DFT results

| crystal | space group | case | theory | remark | surface energy γ [J m-2] |
|---|---|---|---|---|---|
| PbS₂ (lead(IV) sulfide) | #58 | (010) face, 10.5-Å-thick slab | MS2 | doubtful: it includes the strain energy of another functional's geometry | 0.2 |